First-principles data

CaGeMn₂N₄ (Pm, #6)
functional: r2SCAN
formation energy: -0.57 eV/atom

Ru2Cu4Si (R-3m)
functional: r2SCAN
volume: 12.5 Å³/atom

As₄Br₂Hg₃O₁₂ (P1̄, #2)
functional: r2SCAN+rVV10
bulk modulus: 43 GPa

TaMnFe2OsGe (Cmc21), (010) surface
functional: r2SCAN+rVV10
surface energy: 2.55 J/m2